Simulation summary

[r2SCAN] Mo [Im-3m], W-H pair (W on Mo's site and interstitial H), 108-site supercell, 4.80 Å apart, sharing no host neighbours, H beside 4 Mo (remark: not checked against measurements): binding energy of the complex (positive if association is favoured) = 0.003 eV